DFT results

crystal  symmetry  theory  remark  formation energy [eV per atom]
NaCrSe2  R3m  r2SCAN+rVV10  doubtful: it includes the strain energy of another functional's geometry  -1.08